| compound | space group | system | method | remark | result |
|---|---|---|---|---|---|
| V_GaH_3 complex near the Al2O3/GaN(0001) interface | - | interface 1 (Al2O3 on Ga-polar GaN(0001)), 0.8 Å into the GaN | DFT-r2SCAN | one site in one model; one charge is only metastable; the defect moves or rebonds away from this site; includes a wider rearrangement of the stack; an unsure charge correction; its depth differs with its charge; the same calculation in HSE06 missed its lab check | Fermi level position above the GaN VBM where the stable charge state changes between +6 and +5 -0.27 eV; Fermi level position above the GaN VBM where the stable charge state changes between +5 and 0 -0.01 eV |
| cubic scandium(III) oxide | Ia-3 | F_O–N_O pair, charge 0, C1 symmetry, atom: the defect's N, with 4 Sc as neighbours | DFT-r2SCAN | - | highest single-atom vibrational wavenumber with all other atoms frozen 652 cm-1; Einstein wavenumber along the intermediate principal axis (all other atoms fixed) 524 cm-1; Einstein wavenumber along the softest principal axis (all other atoms fixed) 498 cm-1 |
| solid Fe(C12H28N2)Cl2 (C12H28N2 has SMILES CN(CCN(C)C(C)(C)C)C(C)(C)C) | - | C2/c phase, molecular solid, 2 formula units in each primitive cell | r2SCAN+rVV10//rev-vdW-DF2 | the same calculation in rev-vdW-DF2 missed its lab check on differences between like compounds | ΔE_sub (static, no vibrations) 150.7 kJ/mol; enthalpy of sublimation at 298 K, estimated as the static sublimation energy minus 2RT 145.8 kJ/mol |
| hydroxylated α-Al2O3(0001), with 15.3 bridging OH per nm² | - | reaction O-H* + Al(OMe)3 → O-Al(OMe)2* + MeOH (first ligand exchange), simulation box cross-sectional area: 1.37 nm2 | HSE06-D3(BJ)//r2SCAN+rVV10 | - | theoretical gap between the highest occupied and lowest unoccupied levels of the unreacted thin slab (surface states included) 5.65 eV; highest occupied level of the slab relative to the vacuum level before the reaction -6.33 eV; E_LUMO of the slab vs. vacuum (before the step) -0.68 eV; theoretical thin-slab band gap including surface states at the transition state 5.87 eV; theoretical thin-slab band gap with surface states for the product surface after any gaseous product has desorbed 5.71 eV; vacuum-aligned highest occupied eigenvalue of the slab in the final state without any gas-phase product -6.61 eV |
| Ir(acac)3 adsorbed on Ir(111) precovered with 15.5 Zn per nm² | - | 1.61 nm² cell, acac: acetylacetonate | rev-vdW-DF2 | - | r_max(C–C), adsorbate-internal bonds 1.51 Å; d_Ir–O of the adsorbed species 2.01 Å; longest C–O bond in the adsorbed species 1.29 Å |
| amorphous-phase SiO2, θ(F) = 4.1 nm⁻² | - | etch step (*O)SiF3 + Cl(g) → *O• + SiClF3(g) (Cl• breaking the last Si-O back bond, from the Si side; once the site has reacted with 1 HF), 1.45 nm² cell, Si site starting with 1.56, 1.56 and 1.57 Å bonds to F and one 1.60 Å bond to O | rev-vdW-DF2//r2SCAN+rVV10 | not checked against measurements; one patch of a glass that a learned potential made; one site of one small amorphous model; the surface is metastable, as it has a lower form | energy of the desorbed gaseous product relative to its adsorbed state 0.44 eV |
| SiH2Cl2* dissociating to SiHCl2* + H* on Ni/Si-terminated NiSi(111) at 1.3 iPr-amd/nm² | - | 1.54 nm² cell, iPr-amd: N,N'-diisopropylacetamidinate | rev-vdW-DF2 | this method missed its lab check on clean surfaces' barriers; the saddle is mainly another motion than the bond's breaking; the clean surface's cell may differ in width | ΔΔE_TS (covered − clean, each vs. gas phase) -0.11 eV |
| the reaction Rh(PF3)* → Rh* + PF3* on Al/Rh-terminated RhAl(110) precovered with 7.9 P per nm² | - | 1.01 nm² cell | RPBE//rev-vdW-DF2 | the surface itself rearranges; the layer rearranges into a lower form than its reference; the layer has a lower arrangement that the search missed; counts from the reactant's rearranged layer; the top may be too high, as its layer is in a higher form than the reactant's; the search may have missed a lower arrangement of the layer; the barrier may be too low, as DFT didn't follow the whole path | reaction barrier measured from the adsorbed reactant 1.04 eV |
| CuAu-type In0.5Ga0.5As | - | Sb_Ga defect, spin-polarized, total moment 0 μB at charge state +2 and 1 μB at charge state +1 | DFT-HSE06 | such values missed their lab check | spectral width of the emission at T = 0 K (h⁺ capture, initial q = +1) 0.13 eV |
| OH/NH-terminated β-Si3N4(0001) (6.0 and 6.0 nm⁻², respectively) | - | one impact of a neutral 50 eV Ar atom, polar angle 0°, incoming line 1.51 Å from H (1.1 Å above top) and 0.44 Å from H (0.5 Å above top), 0 K substrate, depths below the host's highest atom, negative above it | r2SCAN molecular dynamics | one trajectory, not a mean | potential energy change at 0.8 fs -0.03 eV; potential energy change at 5 fs 0.07 eV; potential energy change at 9.2 fs 1.05 eV; potential energy change at 13.4 fs 5.74 eV; potential energy change at 18.4 fs 15.52 eV; potential energy change at 24.9 fs 16.58 eV |
| interstitial H in amorphous In-Ga-Sn-O with an In:Ga:Sn atomic ratio of 4:1:1 | - | charge state q = +1, hydroxyl with r(O–In) = 2.14, 2.25, 2.31 Å and r(H···O) = 1.4 Å to the next O | DFT-r2SCAN | a learned potential made the glass; this method's wavenumbers just missed their lab check | O-H stretching vibration wavenumber without anharmonic correction 2119 cm-1; oxygen–hydrogen bond length 1.054 Å; H Bader charge 0.63 e |
| bare (110) face of AlAs | - | reaction GaCl3(g) → GaCl2* + Cl* (dissociative adsorption; GaCl2 goes to the As atom and Cl to the Al atom) at two bonded surface atoms (bare Al and bare As), simulation box cross-sectional area: 1.36 nm2 | HSE06-D3(BJ)//r2SCAN+rVV10 | not checked against measurements | E(pre-reaction complex) − E(surface) − E(gas-phase reactant) -2.94 eV |